pristine Ru(0001), ordered monolayer of the sulfonic acid C6H6O3S (R-SO3H → RSO3* + ½ H2, R = phenyl), surface density 4.54 molecules per nm², 2 in each cell by rev-vdW-DF2 (remark: this kind of calculation missed its lab check; such changes were mostly too negative) -> WF shift vs. uncoated substrate -3.04 eV